Simulation summary

Calculations on NaFe4In2SbO12 (Pmna) with r2SCAN+U yield an energy of formation of -1.77 eV/atom.
Calculations on PdO (Fm-3m) with r2SCAN yield a net moment of 0.00 μB/atom.
Calculations on the Mn6MoReN8 (1 1 1) surface (F-43m) with r2SCAN yield a surface energy of 1.30 J/m2.
With r2SCAN, we obtain for TiIn2Ge (Cmcm) a net moment of 0.00 μB/atom.
With r2SCAN, we obtain for V2ZnSn2 (Pm) a largest atomic moment of 1.68 μB, a magnetisation of 0.00 T and a size of the spin polarisation at Fermi level of 10 %.
Calculations on Be4SiP4 (P-43m) with r2SCAN yield a volume of 14.6 Å³/atom.
With r2SCAN, we obtain for Rb2GeF6 (I-42m) a net moment of 0.00 μB/atom.
Calculations on Ti3Mn4Al (Im-3m) (double counting: fixed, bands: pbesol, kelvin: 600) with PBEsol+DMFT at 600 K with a fixed double counting, paramagnetic yield a paramagnet's gap by DMFT of 0.0 eV, a mass enhancement by DMFT of 1.98, an electronic heat capacity coefficient γ by DMFT, per formula unit of 56.5 mJ/(mol K²), a paramagnet's largest lasting local moment along one axis by DMFT of 0.86 μB and a largest instantaneous local moment along one axis by DMFT of 2.09 μB.
Calculations on V6C5 (P3112) with r2SCAN yield a density of 5.69 g/cm³, an energy above competing phases of -25 meV/atom, a cohesive energy of 6.67 eV/atom and a states at Fermi level of 0.51 per eV per atom.
With r2SCAN, we obtain for RbCuMnSe2 (I-4m2) a shear modulus of 19 GPa and a Young's modulus of 47 GPa.
Calculations on TiAuP (C2/m) with r2SCAN+rVV10 yield an energy of formation of -0.81 eV/atom.
Calculations on CuPI5 (P1) with r2SCAN+rVV10 yield a density of 4.77 g/cm³, an energy above competing phases of 39 meV/atom, a cohesive energy of 2.21 eV/atom and a states at Fermi level of 0.64 per eV per atom.
With r2SCAN, we obtain for LaCu3O6 (C2/m) an energy of formation of -1.35 eV/atom.
With r2SCAN+rVV10, we obtain for the (100) surface of Sb2Te2S (Pnma) an ionization energy of 5.07 eV.
With r2SCAN+rVV10, we obtain for Bi2RuO5 (R-3m) a net moment of 0.00 μB/atom.
Calculations on Cs4BiCu6SbF22 (Pm) with r2SCAN+U (remark: the magnetic order is undecided) yield a lead of parallel spins over the best other order of -21 meV per magnetic atom.
Calculations on NaFe4In5Mo6O32 (P1) with r2SCAN+U yield a shear modulus of 37 GPa and a Young's modulus of 97 GPa.
Calculations on Tb2Tc2O7 (Fd-3m) with r2SCAN (remark: 4f moments left out) yield a net moment of 0.00 μB/atom.
Calculations on Sc3In3N2O2F20 (P1) with r2SCAN yield a net moment of 0.00 μB/atom.
Calculations on CuZr2N3 (R-3m) with a learned potential, Reuss's bound at 300 K, on a structure that the potential relaxed and DFT didn't yield a Reuss bulk modulus at 300 K by a learned potential of 196.2 GPa.
Calculations on Sr2CrRuO6 (P63mc) with r2SCAN yield an energy of formation of -2.40 eV/atom.
Calculations on LiBa2BrO6 (Fm-3m) with r2SCAN yield a shear modulus of 48 GPa and a Young's modulus of 122 GPa.
Calculations on Nb2Fe (I4/mmm) with PBEsol yield a bulk modulus of 201 GPa.
In experiments on PtO2 (phase not stated), the formation enthalpy is -134 kJ/mol, or -0.464 eV/atom (298 K). Calculations on PtO2 (Pbcn) (NM calculation) with r2SCAN yield an energy of formation of -0.60 eV/atom.